[DFT (r2SCAN)] Ta₄V₉ (R-3m, rhombohedral): total spin magnetization with SOC = 0.95 μB per formula unit
[DFT (r2SCAN)] GaHf₃Ni₈ (R3m, rhombohedral): total spin magnetization with SOC = 0.39 μB per formula unit
[DFT (r2SCAN)] Y2Pt2Al3 (C2/m): total spin magnetization with SOC = 0.60 μB per formula unit
[DFT (r2SCAN)] Ba₃InO₉Pt₂ (P6₃/mmc, hexagonal): total spin magnetization with SOC = 0.15 μB per formula unit